## rhombohedral La2PtS (R-3m, #166), with the lattice vectors of La2PtSe
rev-vdW-DF2 results
lowest optical phonon at the zone centre (negative if imaginary): 68.22 cm⁻¹

## rhombohedral K2BeGeCl6 (R3, #146)
DFT-r2SCAN results
volume: 31.1 Å³ per atom

## tetragonal ZrSnTe (P4/nmm, #129)
OFR2 results
volume: 23.9 Å³ per atom

## tetragonal ordered CdS0.75Se0.25 (I4/mmm, #139), uniaxial [100] strain of +2%
DFT-HSE06 results
calculated band gap: 0.82 eV